DFT results

BaMnO8P2 (P-3) was studied in r²SCAN+U, where its G-modulus equals 50.1 GPa, its Young's modulus equals 119 GPa, its Poisson's ratio equals 0.19, its ρ_calc equals 4.17 g/cm^3, its bulk modulus (K) equals 63.5 GPa and its universal elastic anisotropy index equals 0.45.
LaY2Pt4 (Immm) was studied in DFT (r2SCAN), where its 5d-projected local density of states at the Fermi level per eV per lanthanum atom equals 0.62, its 4f-projected local density of states at the Fermi level per eV per lanthanum atom equals 0.059, its 4d-projected local density of states at the Fermi level per eV per yttrium atom equals 0.50 and its 5d-projected local density of states at the Fermi level per eV per platinum atom equals 0.26.
Within DFT (r2SCAN), EuF8HfLi2 (I-4) is found to have a nearest-neighbour Li–F distance of 1.90 Å, a nearest-neighbour Hf–F distance of 2.07 Å and a nearest-neighbour Eu–F distance of 2.43 Å.
AgDyRaS3 (C2/m) was studied in r²SCAN+rVV10, where its hole mass along the b-axis equals 0.40 m₀, its hole effective mass along the c axis equals 0.77 m₀ and its hole effective mass perpendicular to the bc plane equals 16 m₀.
Within DFT (r2SCAN), Au2MgScSi2 (P-6m2) is found to have a bulk modulus B of 112 GPa.
Within DFT (r2SCAN), Na2Mn2S3 (C2/c) is found to have a ΔE_hull of 0.0 meV atom⁻¹, an atomisation energy per atom of 3.74 eV atom⁻¹ and a ρ_calc of 2.83 g/cm^3.
Within r²SCAN+rVV10, NpRb2S4Sr (P2/m) is found to have a Np spin moment magnitude (with SOC) of 2.80 μ_B and a net μ_spin (SOC) of 2.87 μB per formula unit.
ordered Ga0.2Al0.8 (I4/mmm) was studied in DFT (r2SCAN), where its real part of the dielectric function at 633 nm equals -61 and its imaginary permittivity ε″ at 633 nm equals 34.
Within r²SCAN shifted to the HSE06 gap, Lu4O26S4Te4 (P-1) is found to have a threshold energy for direct absorption of 1 per micrometer of 5.28 eV, a calculated energy difference ΔE (absorption onset minus band gap) of 0.10 eV, a threshold energy for direct absorption of 10 per micrometer of 5.40 eV, a direct contribution to the absorption coefficient at 589 nm of 0.00 per μm and an ideal PCE at 0.5 μm absorber thickness (direct transitions only) of 0.0 %.
Within r²SCAN+rVV10 shifted to the HSE06 gap, Li2TlBiCl6 (R-3) is found to have a refractive index for 589 nm light polarised normal to the c axis of 1.95 and a refractive index n in the crystallographic c direction at λ = 589 nm of 1.96.
Within DFT (r2SCAN), Hf5Ir3 (P6122) is found to have a DOS at the Fermi level (SOC included) of 0.75 per eV per atom and a SOC-corrected cohesive energy of 7.04 eV atom⁻¹.
H10Mg3Rb4 (I4/mmm) was studied in DFT (r2SCAN), where its effective mass of electrons equals 0.71 m₀.